(0001) surface of β-Si3N4 terminated by NH2 (6.0 nm⁻²) and NH (6.0 nm⁻²), etch step (*N)2(*NH)SnF + HF(g) → (*N)2SnF2···*NH2 (HF adding across the Sn-N back bond (to *NH); Sn in place of the reacting Si atom), computational cell spanning 1.50 nm² in the surface plane by r2SCAN+rVV10 => length of the new Sn-F bond in the product 2.00 Å, length of the new N-H bond in the product 1.04 Å